DFT results

At the optB88-vdW//r2SCAN+rVV10 level, (1-ethyl-1,4-cyclohexadiene)(ethylbenzene)ruthenium adsorbed on a full inhibitor layer of (dimethylamino)trimethylsilane (bound by SiMe3(NMe2) + H* → SiC3H9* + C2H7N; 0.7 per nm²) on methylated amorphous SiO2 with 2.8 Si-CH3/nm² and 1.4 OH/nm² (model of SiOCH) (1.45 nm² supercell) (remark: not checked against measurements; crowded by its periodic images; one patch of a glass that a learned potential made; the slab may have a lower form) shows an E_ads of the molecule (negative = bound) of -1.10 eV.
According to r2SCAN, an O atom (bonded to 2 Ga and 1 Zn; 2.82 Å from the defect) (the lower in shift of 2 such) at an O vacancy holding one H (charge -1; as H on metal; the missing O was bonded to 2 Ga and 1 Zn; nearest metals Ga at 1.6 Å, Zn at 1.6 Å, Ga at 1.9 Å, Zn at 3.6 Å and Ga at 3.8 Å) in am-InGaZnO4 (remark: not checked against measurements; a learned potential made the glass; metals trap two of the electrons, and in HSE06 such forms are almost never as stable as charge +1; includes a lasting rearrangement of the glass; without the cell's charged background, about 0.2 eV higher per unit of positive charge; with the core hole its sign may differ) has an O 1s binding energy shift in the initial-state approximation, relative to the O mean in the pristine film of -0.19 eV and a change in the atom's initial-state O 1s binding energy on introducing the defect of -0.23 eV.